C vacancy near the interface of SiO2 on 4H-SiC(11-20), in 4H-SiC, d = 3.8 Å from interface 1, site CN = 4 (Si) | DFT (r2SCAN) (remark: one site in one model; a metastable level in HSE06; the same calculation in HSE06 missed its lab check) | trap energy ET − EV for the 0/-1 transition, with EV of 4H-SiC: 2.36 eV | trap energy ET − EV for the -1/-2 transition, with EV of 4H-SiC: 2.43 eV